First-principles data

Task: estimate the PBE result for NbCrPb (P-62m).
Answer: density of states within about 0.2 eV of the Fermi level 0.823 states/eV per atom, spin polarisation near the Fermi level -13.70 % and largest spin moment on one atom 2.338 μB